appearance of Ti⁺ from gas-phase TiH under electron impact (co-products: H + 2 e⁻) by CCSD(T)//ωB97X-D3(BJ) (remark: not checked against measurements) => minimum energy thermochemically required for the reaction at 0 K 9.19 eV
clean molybdenum (110) surface, MoCl5 adsorbed on a full inhibitor layer of tris(dimethylamino)(methyl)silane (bound by SiMe(NMe2)3 → SiC5H15N2* + C2H6N*; 1.3 per nm²), less one molecule per cell,, 1.54 nm² cell by r2SCAN+rVV10 => minimum interatomic distance between Cl of the adsorbed molecule and Mo of the substrate surface 2.48 angstrom, d_min(Mo_mol–Mo_surf) 2.60 angstrom, elevation of the precursor's Mo above the highest non-hydrogen atom of the undisturbed layer -1.6 angstrom, net QTAIM (Bader) charge of the adsorbed species -2.06 e
amorphous Si3N4 slab with NH2 and NH densities of 4.3 and 4.3 nm⁻² bearing the N-MoO2Br* species left when MoO2Br2 reacts with N-H* and gives off HBr, reaction MoO2Br* + H2 → MoHOBr(OH)*, 1.16 nm² cell by r2SCAN+rVV10 (remark: one patch of a glass that a learned potential made; the precursor's own reaction is doubtful; the slab has a lower form) => dTS(H–O) of the bond formed in the reaction 1.12 angstrom, dTS(Mo–H) of the bond formed in the reaction 1.92 angstrom, transition-state distance of the cleaved H-H bond 1.27 angstrom, lower limit of the transition-state imaginary frequency 1179 cm^-1
amorphous In-Ga-Zn oxide (In:Ga:Zn = 2:2:1), O atom (bonded to 1 In and 2 Ga; 2.62 Å from the defect) at interstitial H (charge +1; as a hydroxyl; nearest metals Ga at 2.4 Å, Zn at 2.5 Å, Ga at 2.5 Å, Ga at 2.8 Å and In at 2.9 Å) by LAK on r2SCAN geometries (remark: such values missed their lab check; a learned potential made the glass; includes a lasting rearrangement of the glass) => nuclear quadrupole coupling constant C_Q of ¹⁷O 4.66 MHz
the gas-phase dissociative ionization e⁻ + HfI(NMe2) → Hf(NMe2)⁺ + I + 2 e⁻ by PBE0-D3(BJ)//ωB97X-D3(BJ) (remark: not checked against measurements) => minimum energy thermochemically required for the reaction at 0 K 9.62 eV
bare Cu(111), reaction TiBr4 → TiBr3* + Br*, 0.88 nm² cell by RPBE//r2SCAN+rVV10 (remark: not checked against measurements) => reaction energy to the adsorbed products, relative to the separated reactants 0.39 eV
a shorted capacitor of polar (Pca21) Hf0.5Zr0.5O2 (001) between RuAl(110) electrodes, 8 cation planes thick, ordered alloy, CsCl-type RuAl strained to fit the film, abrupt single-domain model, polarization counted from cubic fluorite, polarized from bottom to top, with one O moved from the film's outermost layer into the electrode at the top interface, one per 79 Å², neutral cell, planes counted from the interface that the polarization points away from by r2SCAN+rVV10 (remark: not checked against measurements) => band shift due to the defect at cation plane 1, relative to EF 0.00 eV, band shift due to the defect at cation plane 2, relative to EF -0.01 eV, band shift due to the defect at cation plane 3, relative to EF -0.01 eV, band shift due to the defect at cation plane 4, relative to EF -0.02 eV, band shift due to the defect at cation plane 5, relative to EF -0.03 eV, band shift due to the defect at cation plane 6, relative to EF -0.05 eV
amorphous InGaZnO4 of low density (5.24 g/cm³), H atom (neighbours Ga at 1.64 Å (which has 4 O), Zn at 1.78 Å (3 O); nearest O at 2.79 and 2.82 Å) at an O vacancy holding two H (charge +1; as one H on metal and a hydroxyl; the missing O was bonded to 1 In, 1 Ga and 1 Zn; nearest metals Ga at 1.7 Å, Zn at 2.0 Å, Zn at 2.9 Å, In at 3.0 Å and In at 3.6 Å) by r²SCAN (remark: not checked against measurements; a learned potential made the glass) => ¹H isotropic hyperfine coupling constant 9.1 MHz, A_min(¹H) (hyperfine principal value of smallest magnitude) 8.2 MHz, intermediate-magnitude principal value of the ¹H hyperfine tensor 8.7 MHz, ¹H A-tensor principal value (largest by absolute value) 10.4 MHz
clean (100)-oriented TiN surface, reaction RuCp2 → C10H9Ru* + H* (by C-H scission, with the H going to the surface's N; RuCp2 = bis(cyclopentadienyl)ruthenium) at a full inhibitor layer of 3-hexyne (bound by hexyne → C6H9* + ½ H2; 2.8 per nm²), 1.78 nm² cell by rev-vdW-DF2//r2SCAN+rVV10 (remark: not checked against measurements; a spectator ligand has slipped on or left its metal; an unconfirmed saddle; its electronic state is in doubt) => energy barrier with respect to the adsorbed state 3.33 eV
a-Ga-Zn-O (cation ratio Ga:Zn = 1:2), O atom (neighbours Ga at 1.86 Å (which has 4 O), Zn at 2.01 Å (4 O), Zn at 2.01 Å (4 O), Zn at 2.18 Å (4 O); 2.73 Å from the defect) at an O vacancy (charge +2; the missing O was bonded to 4 Zn; nearest metals Zn at 2.1 Å, Zn at 2.4 Å, Zn at 2.5 Å, Zn at 2.9 Å and Ga at 3.0 Å) by LAK ΔSCF on r2SCAN geometries (remark: not checked against measurements; a learned potential made the glass; includes a lasting rearrangement of the glass; without the cell's charged background, about 0.2 eV higher per unit of positive charge) => O 1s core-level binding energy shift relative to the O average in the defect-free film 0.23 eV
CH2C(O)CHCCHC* → CCHCCHCO* + CH2* on Ir(111) by rev-vdW-DF2 (remark: this method missed its lab check) => activation barrier relative to the adsorbed reactant 1.19 eV
CF4/Si(111):H, with each top-layer Si bonded to a single H, coverage 0.87 per nm², intact by rev-vdW-DF2//r2SCAN+rVV10 (remark: not checked against measurements) => binding energy to the surface (negative if bound) -0.11 eV
the gas-phase dissociation InCl(NMe2)2⁻ → In(NMe2)2⁻ + Cl by ωB97M-V//ωB97X-D3(BJ) (remark: not checked against measurements) => dissociation energy D_0 3.30 eV
bare Ta(110) substrate, ordered monolayer of the thiol C2H6S (R-SH → RS* + ½ H2, R = ethyl), 3.72 molecules per nm², 2 per cell by r2SCAN+rVV10 on rev-vdW-DF2 geometries (remark: not checked against measurements) => reaction energy per molecule relative to the uncoated surface and gas-phase molecules (negative = favorable) -3.28 eV, work function Φ of the uncoated substrate 5.01 eV
a-In-Ga-Zn-O (In:Ga:Zn = 1:3:6) containing an O_i defect, at a site where it rests at charge 0 as a peroxide ion, with O bonded to Ga at 1.92 Å, Zn at 2.23 Å, and O bonded to Ga at 1.92 Å, Ga at 1.94 Å, Fermi level at the conduction band minimum, against ½O2 by DD-PBE0 (remark: a learned potential made the glass; not checked against measurements, and a related check on crystals missed; a single hole may be bound too weakly; one site in one model; a lower form of another sort isn't counted) => E_form, charge state -1 -0.02 eV
aqueous conversion of [VO2(C2H4O2)(H2O)3]⁺ (distorted octahedral, singlet, ligand bound by 1 carboxyl O, protonated at carboxyl O) to [VO(C2H3O2)(OH)(H2O)2]⁺ (octahedral, singlet, ligand bound by 2 carboxyl O), balanced by liquid water; ligand, in any protonation state: acetate by LC-ωPBE-D3(BJ)/SMD//B3LYP-D4 with no outer waters (remark: not checked against measurements) => ΔG°(25 °C) 8.0 kJ/mol